{"formula": "zinc blende Zn0.67Mg0.33O with Ca on 16.7% of the cation sites", "case": "stress-free, one quasi-random Zn24Mg16Ca8O48 cell", "xc": "HSE06 on r2SCAN+rVV10 geometries", "remark": "not checked against measurements", "ΔE vs. wurtzite (B4) [meV per formula unit]": 45.2}
{"formula": "α-cristobalite SiO2(101) with 4.9 single silanols per nm²", "case": "etch step (*O)2SiF2 + HCl(g) + NH3(g) → (*O)SiClF2 + *OH + NH3(g) (HCl breaking the Si-O back bond, with NH3 as the proton's relay; once the site has reacted with 1 HF), 1.63 nm² cell", "xc": "HSE06-D3(BJ)//r2SCAN+rVV10 with a ωB97M-V cluster correction", "remark": "r2SCAN+rVV10 missed its lab check on barriers; a higher saddle may lie on the way; a proton is already shared or passed in the adsorbed state; the saddle covers only a later part of the step", "Ea (from the adsorbed state) [eV]": 1.46}
{"formula": "hydroxylated α-Al2O3(0001), with 15.3 bridging OH per nm²", "case": "surface Al atom (bonded to 5 O; 1.4 Å below the adsorbate-free surface's top heavy atom) beside intact adsorbed WOCl4, coverage 0.73 per nm²", "xc": "r2SCAN ΔSCF on r2SCAN+rVV10 geometries", "remark": "its lab check passed, but had no case like this; a bond of the surface opens", "Al 2p3/2 relative binding energy (substrate line set to zero) [eV]": 0.46, "initial-state Al 2p3/2 chemical shift referenced to the substrate signal [eV]": 0.32, "relaxation contribution to the Al 2p3/2 chemical shift with respect to the substrate peak [eV]": 0.14}
{"formula": "sandwich of m-phase HfO₂(010) between tungsten (110) slabs (oxygen content raised by 5.6 atoms per nm²)", "case": "W atom (bonded to 1 O at 2.04 Å and 10 W at 2.71 to 3.18 Å; bonded to the added O; 4.4 Å into the electrode from the electrode's other outer plane) at interstitial O (3.5 Å into the electrode from the electrode's outer plane) in a stack", "xc": "PBEsol ΔSCF on r2SCAN geometries", "remark": "atoms' shifts narrowly missed their lab check; one small model of the interface", "W 4f CLS vs. the same atom with the defect absent [eV]": 0.17, "initial-state contribution to the W 4f core-level shift relative to the same atom without the defect [eV]": 0.25, "final-state relaxation contribution to the W 4f BE shift vs. the same atom with no defect [eV]": -0.08}
{"formula": "a-InGaZnO (In:Ga:Zn = 2:1:3)", "case": "Zn atom (bonded to 4 O and 1 H; to 5 O without the defect; 2.17 Å from the defect) at an O vacancy holding one H (charge -1; as H on metal; the missing O was bonded to 1 In and 2 Zn; nearest metals Zn at 1.2 Å, In at 1.8 Å, Zn at 2.0 Å, Zn at 3.2 Å and Zn at 3.3 Å)", "xc": "r2SCAN meta-GGA", "remark": "such values missed their lab check; a learned potential made the glass; it may ionize in a larger cell; metals trap two of the electrons, and in HSE06 such forms are almost never as stable as charge +1", "⁶⁷Zn C_Q [MHz]": 10.9, "EFG asymmetry parameter η": 0.61}
{"formula": "clean amorphous HfO₂ after replacing O with 2 Br at 2.5 nm⁻²", "case": "recoil ejection of Hf from the surface, θ = 0° kick along the outward normal to Hf, anchored by 3 Hf-O and 4 Hf-Br bonds, 1.62 Å below the highest atom, 1.19 nm² cell, 0 K", "xc": "r2SCAN meta-GGA", "remark": "not checked against measurements; a learned potential made the glass", "unrelaxed removal energy of neutral Hf (all atoms fixed) [eV]": 21.56}
{"formula": "bare Si₀.₅Ge₀.₅(100) in the p(2×2) buckled-dimer reconstruction", "case": "surface Si atom (bonded to Si and 2 Ge, and to I of the adsorbate; 0.7 Å below the adsorbate-free surface's top heavy atom) beside intact adsorbed SiH2I2, adsorbed at a surface density of 0.82 × 10¹⁴ per cm²", "xc": "r2SCAN ΔSCF on r2SCAN+rVV10 geometries", "remark": "its lab check passed, but had no case like this; one random arrangement of the alloy; at best metastable, as a reacted form is lower", "BE(Si 2p3/2) relative to E_vac of the surface prior to adsorption (single-line experimental calibration) [eV]": 104.68, "Si 2p3/2 relative binding energy (substrate line set to zero) [eV]": 0.47, "initial-state Si 2p3/2 chemical shift referenced to the substrate signal [eV]": 0.55, "relaxation contribution to the Si 2p3/2 chemical shift with respect to the substrate peak [eV]": -0.08}
{"formula": "pristine anatase TiO₂(101)", "case": "O atom (bonded to H and C; donating an H bond to O) of intact adsorbed hexafluoroacetylacetone (enol), adsorbed at a surface density of 0.86 × 10¹⁴ per cm²", "xc": "PBEsol ΔSCF on r2SCAN+rVV10 geometries", "remark": "not checked against measurements; at best metastable, as a reacted form is lower", "O 1s core-level shift (CLS) vs. O bonded to H and C in gas-phase Hhfac [eV]": -2.14}